First-principles data

Calculations on Mg3Hf2Ta2S8 (magnesium hafnium tantalum sulfide) in P2/m with PBEsol yield a volume of 17.2 Å³ per atom.
With r2SCAN, we obtain for ThN2 (thorium nitride) in C2/c a ρ_calc of 10.57 g/cm^3, an energy above the lowest-energy combination of other phases of 160 meV per atom and an E_coh of 6.45 eV/atom.
With r2SCAN+U, we obtain for CrV7O8 (chromium vanadium oxide) in C2/m an E_f of -2.07 eV/atom.
Calculations on ScCo4As2 (scandium cobalt arsenide) in P4_2/mnm with r2SCAN yield a computed energy band gap of 0.00 eV.
Calculations on Cs2HgSnO4 in I-4 with HSE06 yield a computed energy band gap of 2.49 eV.
Calculations on NaLaZn2Ge2 in P-3m1 with r2SCAN yield a magnetic moment of 0.00 μ_B/atom.
With HSE06, we obtain for BaAg2C4 in P6/mmm a computed minimum direct band gap of 1.74 eV.
With G₀W₀@r2SCAN, we obtain for LaYV2O8 (lanthanum yttrium vanadium oxide) in I-4m2 (start: r²SCAN) a smallest direct quasiparticle gap from G0W0 on top of r2SCAN of 5.19 eV and an energy of the minimum direct gap above E_g in r²SCAN-based G₀W₀ of 0.05 eV.
In experiments on Fe3Al (Fm-3m), the saturation moment per atom is 1.3 μB. Calculations on intermetallic Fe3Al in P6_3/mmc with PBE yield a magnetic moment of 1.65 μ_B/atom.
Experimentally, Ru4EuSb12 (Im-3) has a saturation moment per atom of 0.365 μB (filled skutterudite, polycrystal, 2.1 K, saturated above 1 T). With r2SCAN, we obtain for skutterudite Ru4EuSb12 (remark: the magnetic order is undecided) a magnetic moment of 0.38 μ_B/atom.
Calculations on ZrBeP in P63/mmc with r2SCAN yield an E_f of -0.89 eV/atom.
With HISS, we obtain for intermetallic LiGaSn in P6_3mc a computed electronic band gap at the HISS level of 0.00 eV.
When TiO5S (phase not stated) is measured, the formation enthalpy is -1637 kJ/mol, or -2.4238 eV/atom (298 K). Calculations on TiO5S in P4/nmm (NSP calculation) with r2SCAN+U yield an E_f of -2.24 eV/atom.
With r2SCAN+rVV10, we obtain for LiAg3HfSe4 (lithium silver hafnium selenide) in P-43m an E_f of -0.74 eV/atom.
Calculations on Sr2NiH4 in Pnma with r2SCAN yield a ρ_calc of 4.23 g/cm^3, an energy above the lowest-energy combination of other phases of 3 meV per atom and an E_coh of 3.08 eV/atom.
With r2SCAN+D3, we obtain for Ca(ClO4)2·4H2O in Fddd a volume of 10.8 Å³ per atom.